Computed values

Calculations on CdIn$_6$As$_4$Se$_4$ (F$\bar{4}$3m, No. 216) with r2SCAN+rVV10 yield a magnetic moment of 0.00 μ_B/atom. Experiment gives BaMg2Bi2 (Al2CaSi2 type, P-3m1) a density of 5.95 g/cm³ (X-ray density). With HSE06+D3, we obtain for BaMg$_2$Bi$_2$ (Pnma, No. 62) a computed smallest direct gap of 1.03 eV, a crystallographic density D$_x$ of 6.41 g/cc and an energy relative to competing phases of 35 meV per atom. In the lab, PbMoO4 (I41/a) shows a thermal conductivity of 1.5 W/(m K) (same along a and c) and a thermal conductivity of 1.5 W/(m K) (along c). With Boltzmann equation in PET-MAD, on a structure that the potential relaxed and DFT didn't, we obtain for lead(II) molybdate (PbMoO$_4$) (I4$_1$/a, No. 88) (temperature: 300) a coherence fraction κ$_C$/κ$_L$ at 300 K (MLIP, BTE) of 25.02 %, a four-phonon scattering fraction for heat-carrying phonons at 300 K (BTE, MLIP) of 16.4 %, a cutoff MFP giving half of the total lattice thermal conductivity at 300 K by the BTE with a machine-learned force field of 3.5 nm, a phonon thermal conductivity along a at 300 K from the BTE with MLIP force constants of 1.43 W/m-K, a b-axis lattice thermal conductivity at 300 K (machine-learned interatomic potential, phonon BTE) of 1.43 W/m-K and a κ$_L$,c(300 K) from MLIP + phonon BTE of 1.17 W/m-K. With AMSET without the carriers' screening of phonons (r2SCAN's bands fitted to HSE06's, with spin-orbit coupling), we obtain for In$_4$Te$_2$S (Pnnm, No. 58) (temperature: 600, bands: hse06, carriers: holes, doping: 19) a hole mobility at 600 K (AMSET) of 16 cm²/(V s), an AMSET hole mobility along the second-best axis at 600 K of 17 cm²/(V s), a polar optical phonon (POP) fraction of intrinsic hole scattering at 600 K of 86 %, a hole POP scattering rate at 600 K (undoped crystal) of 166.8 per ps, a hole mobility at p = 10¹⁹ cm⁻³ and 600 K (AMSET) of 15 cm²/(V s) and an electrical conductivity σ computed with AMSET for 10¹⁹ cm⁻³ hole doping at 600 K of 24 S/cm. With anisotropic Eliashberg theory in PBEsol, we obtain for La$_2$YMg$_2$ (R$\bar{3}$m, No. 166) a T$_c$ obtained by solving the anisotropic Eliashberg equations of 0.5 K. Calculations on Mo3N4 (Pnnm) with GGA-PBEsol yield an incompressibility of 293 GPa. With r2SCAN, with independent particles, we obtain for CaBi$_6$S$_4$ (P$\bar{3}$m1, No. 164) (gap: HSE06) a thickness needed to block 193 nm light to OD 3 of 70 nm, a Re(ñ) of the film at 193 nm of 0.96 and a 193 nm k value of the film of 1.61. Calculations on AgHg$_2$GaTe$_4$ (Pc, No. 7) with r2SCAN+rVV10 yield a magnetic moment of 0.00 μ_B/atom.